We ran r²SCAN+rVV10 on the reaction Ga-O + HF → Ga-F + H-O of one molecule with one Ga-O bond in non-crystalline InGaZnO₄ (at one 1.92 Å bond picked as typical, with the attacked Ga bonded to 5 O, and the leaving O to 1 Ga, 2 Zn and 1 In at angles of 102°, 105° and 109° to the bond, in the product) (remark: a learned potential made the glass; other bonds change too; the molecule falls apart with no barrier; the attacked bond doesn't fully break) and found that its Bader charge on the attacked Ga atom is 2.02 e, its Bader charge on the leaving O atom is -1.31 e, its Bader charge on the F atom of the molecule is -0.80 e and its AIM charge on the hydrogen atom being transferred is 0.66 e.